When Si on C's site near the interface of SiO2 on 4H-SiC(11-20) (0.3 Å into the 4H-SiC from interface 2, at a site bonded to 1 O + 3 Si) is calculated with TASK (remark: one site in one model; a metastable level in HSE06; includes a wider rearrangement of the stack; its depth differs with its charge; the same calculation in HSE06 missed its lab check), the trap energy ET − EV for the -1/-2 transition, with EV of 4H-SiC is 2.52 eV.